Computed values

Formula & System & Method & Remark & Result \\
\hline
H/Cu(100) with 23.7 H atoms nm⁻² adsorbed on the originally clean surface & cell area 1.01 nm² & r2SCAN+rVV10 & a rebuilt layer, which a real surface needn't reach; this method missed its lab check on level shifts & WF 5.02 eV; modification-induced work function change, ΔΦ 0.42 eV \\
amorphous SiO2 with 4.1 OH per nm² & band of the bend of OH bonded to Si (mixed with the Si-O stretch of OH bonded to Si; the 3rd highest in wavenumber of 3 such; 2 modes per cell) at the reacting site after the step O-H* + SiMe3Cl → O-SiMe3* + HCl, 1.5 nm² cell & DFT-PBEsol & not checked against measurements; one small patch, and a learned potential made the glass; the product may have lower forms; rough, from few k-points & per-cell infrared absorption intensity summed over x and y in the surface plane 690 km/mol \\